Simulation summary

With r²SCAN, we obtain for SrAgAu4 [F-43m] a N(E_F) including spin-orbit coupling of 0.36 per eV per atom.
With r²SCAN, we obtain for Sc2Rh4Ir2B [I4/mmm] an elastic modulus c11 of 382 GPa, an elastic modulus c12 of 141 GPa, an elastic modulus c13 of 167 GPa, an elastic modulus c33 of 380 GPa, an elastic modulus c44 of 127 GPa and an elastic modulus c66 of 98.3 GPa.
With r²SCAN, we obtain for Y8GeSe3S4 [R-3m] an occupation n_4d per Y atom of 2.1, an occupation n_4s per Ge atom of 1.3, a centroid of the occupied Ge 4s PDOS (E_F = 0) of -8.84 eV, an occupation n_4p per Ge atom of 3.3, a centroid of the occupied Ge 4p PDOS (E_F = 0) of -2.25 eV and an occupation n_4p per Se atom of 4.6.
With r²SCAN, we obtain for Ce2Rh3Si5 [Ibam] a max. atomic-sphere spin moment m_s of 0.70 μB and an energy of the lowest competing magnetic order relative to the lowest altermagnetic order of -8.7 meV per magnetic atom.
With r²SCAN, we obtain for Tl2CrPuS4 [P2/m] a calculated VBM–CBM gap of 0.00 eV.
With r²SCAN, we obtain for ScTi3 [P63/mmc] an interband ε_2 at 3 eV of 15 and an interband ε_2 at 5 eV of 5.8.
With r²SCAN, we obtain for Ba2Pd2Ag [C2/c] a formation energy of -0.50 eV/atom.
With r²SCAN, we obtain for Rh5In7 [I4mm] a CIE 1976 lightness of 80, a CIELAB a* (+ red, − green) of -1, a colour coordinate b* of 9 and a chroma in the CIE L*a*b* colour space of 9.
With r²SCAN, we obtain for La2CoCu [P4/mmm] a closest La–Co contact distance of 3.09 Å and a closest La–Cu contact distance of 3.16 Å.
With r²SCAN, we obtain for La6CoIr2Au [R3] a bulk modulus B_0 of 33 GPa.
With r²SCAN, we obtain for BaIr2Zn2 [I4/mmm] an average Bader volume of Ba of 23.1 Å³, an average Bader volume of Ir of 24.5 Å³ and an average Bader volume of Zn of 14.2 Å³.
Calculations on CsTlI4 [P21/c] with r2SCAN+rVV10 yield a hole effective mass along the c axis of 0.50 mₑ and an effective mass of holes in the b direction of 7.6 mₑ.